compound & space group & case & method & remark & result \\
\hline
TiHf2NbC4 & Pmm2 & - & HISS & - & electronic density of states near the Fermi level (within about 0.2 eV) 0.153 states/eV per atom \\
AgZrPO5 & C2/c & - & LDA & - & computed band-gap energy 2.81 eV \\
Y2GaAlN4 & P3m1 & - & r2SCAN & - & crystal density 4.750 g/cm³; nearest-neighbor distance averaged over all atoms 2.025 angstrom; lattice parameter a 3.472 angstrom; unit-cell parameter c 11.07 angstrom; ⟨d⟩ from the Y site to its 4 NNs 2.208 angstrom \\
InAl5N4As2 & R3 & - & HSE06 & - & computed band-gap energy 1.43 eV \\
In4AsSb3 & P-4m2 & - & LDA & doubtful: it includes the strain energy of another functional's geometry & ΔEf -0.09 eV atom⁻¹ \\
Ca2Co2BSi & Immm & -3% biaxial strain in the (100) plane & LDA & - & cell volume per atom 16.3 Å^3/atom \\
TiTeSe & Cm & - & r2SCAN+D3(BJ) & - & ΔEf -1.06 eV atom⁻¹ \\
NiBi2 & C2/m & uniaxially strained by +2.4% along [001], zero transverse strain & PBEsol & - & lowest q = 0 optical phonon frequency ν_opt (minus sign if imaginary) 52.28 cm-1 \\
Ta4Mn & I4/m & - & PBEsol+DMFT & - & highest long-lived on-site d-electron moment in the paramagnetic (PM) phase 0.098 μB; instantaneous d-shell moment (maximum over sites) 1.829 μB; mass enhancement factor 1.048 \\
Cs2TeO3 & P321 & - & r2SCAN & - & lowest q = 0 optical phonon frequency ν_opt (minus sign if imaginary) 45.87 cm-1; average ε∞ 2.805; long-wavelength refractive index n∞ averaged over polarisation directions 1.675; refractive index difference ne − no -0.036 \\
LiTlCl2 & Cmcm & constrained to the LiTlBr2 lattice & WC & - & computed direct band gap 3.687 eV \\
Ti2CuPd5 & I4/mmm & (001)-plane biaxial strain: -3.6% & PBEsol & - & lowest q = 0 optical phonon frequency ν_opt (minus sign if imaginary) 82.00 cm-1 \\
Ti8Mo2CuNi & I4/mmm & - & PET-OMat-S (machine-learned potential) & - & lowest q = 0 optical phonon frequency ν_opt (minus sign if imaginary) 42.54 cm-1 \\
AgBiSTe & R3m & - & PBEsol & doubtful & static dielectric constant ε0 76.5 \\
LiZn2GaPb & I-4m2 & - & PBEsol & - & ΔEf 0.08 eV atom⁻¹ \\
NbHfCN & I-4m2 & - & HSE06 & - & cell volume per atom 11.4 Å^3/atom \\